PBEsol on r2SCAN+rVV10 geometries gives a tetragonal P42/nmc ZrO2 (100) film sandwiched between Ir(110) electrodes under short-circuit conditions (8-cation-plane film at the polar phase's lattice, pseudocubic indices, 4-fold axis in-plane ∥ the polar phase's long axis, fcc Ir strained to fit the film, abrupt single-domain) (remark: the same calculation in HSE06 missed its lab check) a conduction band offset from the electrode Fermi level, mean of both interfaces of 1.59 eV and a valence band offset to the electrode Fermi level, averaged over both interfaces of 2.45 eV.
PBEsol gives fcc Ir bicrystal with an asymmetric 52.2° Σ75 boundary (3 -4 0)∥(2 -11 10) and interstitial O at the boundary (stability rank 120 (of 132 sites, from the most stable down) by ML interatomic potential, 0.9 solute atoms per nm² of area) (remark: not checked against measurements) an energy of segregation from the most favorable bulk Ir site (negative for exothermic segregation) of 0.34 eV.
r2SCAN+rVV10 gives the band of the antisymmetric Si-O stretch of O bonded to La and two Si (one mode per cell) at the reacting site after the step La-O-H* + Hf(NMe2)4 → La-O-Hf(NMe2)3* + HNMe2 (earlier: LaCp3 binds at O-H and loses Cp as CpH, then H2O replaces the grafted group's Cp with OH, releasing CpH (twice)) on low-cristobalite SiO2(101) (single-silanol coverage: 4.9 nm⁻²) (1.6 nm² per periodic cell) (remark: such values missed their lab check in r2SCAN+rVV10; other bonds also changed, which the equation doesn't show; the product may have lower forms) a harmonic vibrational frequency of 1074 cm⁻¹ and a ν̃_harm with H replaced by ²H of 1074 cm⁻¹.
r2SCAN ΔSCF on r2SCAN+rVV10 geometries gives a C atom (bonded to 3 H and C) of intact adsorbed EtSH on fluorinated monoclinic HfO2(001) surface with 7.6 bridging F atoms per nm² (adsorbate coverage of 0.95 per nm²) (remark: not checked against measurements; one of several forms of this termination; the surface is metastable, as it has a lower form) a C 1s XPS chemical shift from C bound to 3 H and one C in gas-phase CH3CH2SH of -0.18 eV, an initial-state part of the C 1s shift (relative to C bonded to 3 H and C in gaseous EtSH) of 0.80 eV and a final-state (screening) part of the C 1s shift (relative to C bonded to 3 H and C in gaseous EtSH) of -0.98 eV.
HSE06 gives the Sc–Ta complex (ScZr–TaZr) in baddeleyite (ZrO2) (charge +1, spin 1/2, about C1 symmetry, nucleus: Zr with 7 O at 2.06 to 2.23 Å, 2.2 Å from the atom with the most spin) (remark: the isotropic part lacks core polarization) a ⁹¹Zr anisotropic hyperfine coupling constant b (A∥ = a + 2b) of 0.64 MHz.
r2SCAN+rVV10 predicts that the reaction Hf-O + H2S → Hf-SH + H-O of one molecule with one Hf-O bond in amorphous HfSiO4 network (for one 2.06 Å Hf–O linkage taken as typical, its target Hf having 6 bonds to O and its leaving O bridging 3 Hf at 111° and 115° to the linkage, computed before adding the molecule) (remark: a learned potential made the glass) has a partial charge of the attacked hafnium from Bader analysis of 2.65 e and a Bader charge of the leaving oxygen of -1.28 e.
r2SCAN+rVV10//rev-vdW-DF2 predicts that the bond-breaking step that turns adsorbed CH3CNHCH into adsorbed CH3CNCH plus hydrogen adatom on Co/Si-terminated CoSi2(110) (remark: the same calculation in rev-vdW-DF2 missed its lab check) has a reaction barrier measured from the adsorbed reactant of 1.49 eV.
CCSD(T)//ωB97X-D3(BJ) predicts that the dissociative attachment process e + CrOF4 → O + CrF4⁻ in the gas phase (remark: not checked against measurements; some of this molecule's thresholds have a large triples correction) has a 0 K thermochemical limit for the reaction of -1.25 eV.
harmonic transition-state theory on rev-vdW-DF2 gives the reaction Ru(C2H5)Cp(CO)2* + O* → Ru(C2H5)Cp(CO)* + CO2* on Ru(10-11) (remark: this method missed its lab check on barriers; the saddle is only one stage's, and another may be higher; the barrier may be far too high, as the path may not begin at the reactant's lowest pose; DFT didn't follow the whole path) a log₁₀(k1/s⁻¹), forward step, per site with θ = 1 for each adsorbed reactant, T = 200 °C of -5.2, a log₁₀(k1/s⁻¹), forward step, per site with θ = 1 for each adsorbed reactant, T = 300 °C of -2.0 and a log₁₀(k1/s⁻¹), forward step, per site with θ = 1 for each adsorbed reactant, T = 400 °C of 0.2.
HSE06 on r2SCAN geometries gives a Zn atom (bonded to 3 O; to 4 O without the defect; 1.66 Å from the defect) at an O vacancy (charge 0; the missing O was bonded to 1 In, 1 Ga and 2 Zn; nearest metals Ga at 1.4 Å, Zn at 1.6 Å, Zn at 1.7 Å, In at 2.7 Å and Zn at 3.3 Å) in amorphous In-Ga-Zn oxide (In:Ga:Zn = 5:1:6) (remark: such values missed their lab check; a learned potential made the glass) a ⁶⁷Zn quadrupole coupling C_Q (eQV_zz/h) of 14.8 MHz.
ωB97M-V/SMD//B3LYP-D4 with no outer waters predicts that the aqueous conversion of [Ce(C4H5NO4)(H2O)6]⁺ (tricapped trigonal prismatic, doublet, ligand bound by 1 amine N and 2 carboxyl O) to [Ce(C4H6NO4)(OH)(H2O)5]⁺ (capped octahedral, doublet, ligand bound by 1 carboxyl O, protonated at amine N) (balanced by liquid water; ligand, in any protonation state: iminodiacetate) (remark: not checked against measurements; a structure keeps a stray imaginary mode) has a standard Gibbs energy difference (products − reactants) at 25 °C of 41.4 kJ/mol.
r2SCAN+rVV10 gives the etch step (*Ge)GeH2(OH) + H2O(g) → *GeH + GeH2(OH)2(g) (H2O breaking the last Ge-Ge back bond) on Ge(111), with one H on each top Ge atom (1.25 nm² cell) (remark: not checked against measurements) a reactant adsorption energy (negative if bound) of -0.36 eV, an energy of reaction for infinitely separated reactants and products of 0.28 eV, an energy change on forming the adsorbed products from the separated reactants of 0.09 eV and an E_des of the gaseous product of 0.19 eV.